LDA run on monoclinic Ba5Mg (C2/m) finished: electronic DOS in a window of about ±0.2 eV centered on the Fermi energy = 1.588 states/eV per atom